Computed values

## Al(CH3)2(ads) + Ti(CH3)Cl3(ads) → Al(CH3)2Cl(ads) + Ti(CH3)Cl2(ads) on Al-terminated γ-TiAl(110)
r²SCAN+rVV10//rev-vdW-DF2 results
remark: this method puts whole depositions too far uphill; the energy of spin polarization is rev-vdW-DF2's; the slab's lower magnetic state isn't used
surface reaction energy ΔE, each adsorbate in its own cell: 0.08 eV

## breakdown of CHNH2 already adsorbed on Hf/N-terminated HfN(100) into NH2* and CH*
optB88-vdW//rev-vdW-DF2 results
remark: not checked against measurements; the program warned about an electronic state
surface reaction energy ΔE, each adsorbate in its own cell: -0.59 eV

## reaction Mo(N(CH3)2)N* → MoN* + N(CH3)2* on Mo/N-terminated β-Mo2N(001)
rev-vdW-DF2 results
remark: this method puts whole depositions too far uphill
surface reaction energy ΔE, each adsorbate in its own cell: 0.76 eV

## OH-terminated amorphous HfO2 (6.7 OH nm⁻²), reaction Ru(C6H6)(chd) → Ru(C6H6)* + chd (Ru(C6H6)(chd) = (benzene)(1,3-cyclohexadiene)ruthenium), 1.19 nm² cell
HSE06-D3(BJ)//r²SCAN+rVV10 results
remark: not checked against measurements; one patch of a glass that a learned potential made
reaction energy from the separated reactants to the adsorbed products: 0.72 eV
net reaction energy with reactants and products at infinite separation: 1.65 eV
product desorption energy: 0.93 eV

## elementary step *CHC → *C2 + *H on the Ni/Si-terminated (010) facet of NiSi in the cell setting with b < a < c
RPBE//rev-vdW-DF2 results
remark: not checked against measurements; the surface itself rearranges
surface reaction energy ΔE, each adsorbate in its own cell: 0.42 eV

## Mo(110) with 0.9 F per nm² on its terrace, etch step *MoF3 + *F → MoF4(g) (the Mo is an adatom, and takes F from the terrace), 1.12 nm² cell
rev-vdW-DF2//r²SCAN+rVV10 results
remark: not checked against measurements; a structure isn't fully relaxed
ΔE_r to the lowest-energy adsorbed product found: -0.32 eV

## the reaction hfac* + CH3CH2OH* → Hhfac* + CH3CH2O* on Ru(0001), Hhfac: hexafluoroacetylacetone (enol), hfac: hexafluoroacetylacetonate
RPBE//rev-vdW-DF2 results
remark: not checked against measurements
surface reaction energy ΔE, each adsorbate in its own cell: -0.17 eV

## CH3N(CH3)CH2CHN(CH3)CH3* dissociation to CH3N(CH3)CH2CN(CH3)CH3* + H* at the (0001) surface of cobalt
r²SCAN+rVV10//rev-vdW-DF2 results
remark: not checked against measurements
surface reaction energy ΔE, each adsorbate in its own cell: 0.03 eV